crystal  symmetry  case  theory  remark  result
HfO₂  Pca2₁  O–H defect pair (Oᵢ–Hᵢ), charge 0, spin 1/2, about C1 symmetry, nucleus: O with 2 O at 2.05 to 2.29 Å and 3 Hf at 2.08 to 2.22 Å, part of the defect and with the most spin  HSE06  this charge is never the stable one; the electron may be partly the host's own  isotropic ¹⁷O hyperfine constant A_iso -54.6 MHz; axial component of the ¹⁷O hyperfine tensor, (A∥ − A_iso)/2 -90.2 MHz; ¹⁷O NQCC -8.25 MHz; ηQ 0.12; site spin magnetisation (Voronoi-cell integration) 0.552 electrons; atomic s spin population ρs (PAW sphere) 0.010 electrons
quartz (SiO₂)  P3₂21  Cu–N defect pair (Cuᵢ–N_O), charge +2, spin 1, about C1 symmetry, nucleus: O with 2 Si at 1.59 to 1.63 Å, 2.61 Å from the atom with the most spin  PBEsol on HSE06 geometries  -  isotropic ¹⁷O hyperfine constant A_iso -6.20 MHz; axial component of the ¹⁷O hyperfine tensor, (A∥ − A_iso)/2 -5.00 MHz; ¹⁷O NQCC -4.54 MHz; site spin magnetisation (Voronoi-cell integration) 0.064 electrons
monoclinic ZrO2  P21/c  C on O's site next to a vacancy of O, charge +1, spin 1/2, on the O site with 4 Zr at a mean 2.21 Å and the O site with 3 Zr at a mean 2.09 Å, about C1 symmetry, nucleus: O with 4 Zr at 2.16 to 2.27 Å, 2.62 Å from the atom with the most spin  r2SCAN on HSE06 geometries  this charge is never the stable one; in a test radical the isotropic part was over 25% off the all-electron value  isotropic ¹⁷O hyperfine constant A_iso -25.5 MHz; axial component of the ¹⁷O hyperfine tensor, (A∥ − A_iso)/2 -9.26 MHz
InGaZnO₄  P2/m  Ga self-interstitial, Ga and Zn ordered in rows, charge +2, spin 1/2, about Cs symmetry, nucleus: O with 1 Zn at 2.04 Å and 3 In at 2.10 to 2.16 Å, 2.1 Å from the atom with the most spin, mean of 2 alike  HSE06  this charge is never the stable one  isotropic ¹⁷O hyperfine constant A_iso -74.3 MHz; axial component of the ¹⁷O hyperfine tensor, (A∥ − A_iso)/2 -12.6 MHz; site spin magnetisation (Voronoi-cell integration) 0.081 electrons; atomic s spin population ρs (PAW sphere) 0.009 electrons; p-projected spin magnetization within the atom's PAW sphere 0.061 electrons
α-Al₂O₃  -  Fe at the Al position, charge +2, spin 3/2, about C3 symmetry, nucleus: O with 4 Al at 1.84 to 2.00 Å, 3.48 Å from the atom with the most spin, mean of 3 alike  PBEsol on HSE06 geometries  -  isotropic ¹⁷O hyperfine constant A_iso -0.85 MHz; axial component of the ¹⁷O hyperfine tensor, (A∥ − A_iso)/2 -1.20 MHz; ¹⁷O NQCC 1.94 MHz; site spin magnetisation (Voronoi-cell integration) 0.018 electrons
beta-Ga₂O₃  C2/m  Ga monovacancy, charge +1, spin 1, on the Ga site with 4 O at a mean 1.84 Å, about C1 symmetry, nucleus: O with 1 O at 1.31 Å and 1 Ga at 2.17 Å, 6.56 Å from the atom with the most spin  PBEsol on HSE06 geometries  a lower, rearranged state exists; the state is in doubt  isotropic ¹⁷O hyperfine constant A_iso -11.8 MHz; axial component of the ¹⁷O hyperfine tensor, (A∥ − A_iso)/2 -44.0 MHz; ¹⁷O NQCC 14.3 MHz; site spin magnetisation (Voronoi-cell integration) 0.528 electrons
wurtzite ZnO  P6₃mc  As at the O position, charge +1, spin 1, about C1 symmetry, nucleus: O with 4 Zn at 1.94 to 1.99 Å, 3.3 Å from the atom with the most spin  DD-PBE0 on HSE06 geometries  -  isotropic ¹⁷O hyperfine constant A_iso -12.2 MHz; axial component of the ¹⁷O hyperfine tensor, (A∥ − A_iso)/2 -5.14 MHz; ¹⁷O NQCC -0.79 MHz; site spin magnetisation (Voronoi-cell integration) 0.063 electrons